Simulation summary

## LaV3O9 [No. 11]
r²SCAN results
first moment of the normalized lanthanum partial phonon density of states: 113 cm⁻¹
first moment of the normalized vanadium partial phonon density of states: 393 cm⁻¹
first moment of the normalized oxygen partial phonon density of states: 436 cm⁻¹

## LiTaF6 (lithium hexafluorotantalate) [No. 148]
r²SCAN results
first moment of the normalized lithium partial phonon density of states: 332 cm⁻¹
first moment of the normalized tantalum partial phonon density of states: 178 cm⁻¹
first moment of the normalized fluorine partial phonon density of states: 313 cm⁻¹